rhombohedral BaCo(SO$_4$)$_2$ (space group R$\bar{3}$)
functional: r2SCAN+U
computed smallest direct band-gap energy E$_g$,dir: 3.79 eV